Calculated properties

HSE06-D3(BJ)//r2SCAN+rVV10 predicts that the reaction Al* + 3 F* + 2 Zn(C2H5)2(g) → Al vacancy + AlF(C2H5)2(g) + 2 ZnF(C2H5)(g) at a top Al atom (originally bonded to 2 O and 2 F) on a-Al2O3 with 7.2 F/nm² (cell area 1.11 nm²) (remark: r2SCAN+rVV10 missed its lab check on which materials etch; one patch of a glass that a learned potential made; the surface is metastable, as it has a lower form) has a ΔE_rxn per atom removed (overall reaction) of 4.52 eV.

ωB97M-V//r2SCAN+rVV10 predicts that the reaction Zr* + 4 F* + 3 Si(CH3)3(OCH3)(g) → Zr vacancy + ZrF(OCH3)3(g) + 3 SiF(CH3)3(g) at a top Zr atom (originally bonded to 6 F) on (100) crystal plane of beta-phase ZrF4, as a surface (cell area 1.54 nm²) (remark: r2SCAN+rVV10 missed its lab check on which materials etch) has a ΔE_rxn per atom removed (overall reaction) of 3.23 eV.

ωB97M-V//r2SCAN+rVV10 gives the reaction Al* + 3 F* + 2 SiI4(g) → AlFI2(g) + 2 SiFI3(g) at the added Al atom (originally bonded to 5 F) on α-AlF3(01-12) with one added AlF3 unit (1.92 nm² cell) (remark: r2SCAN+rVV10 missed its lab check on which materials etch) a ΔE_rxn per atom removed (overall reaction) of 2.82 eV.